Calculated properties

Hf2TaNbV8 (R3m)
functional: PW91
enthalpy of mixing ΔH_mix from the R-3m end members HfTaV4 and HfNbV4: 0.418 meV per atom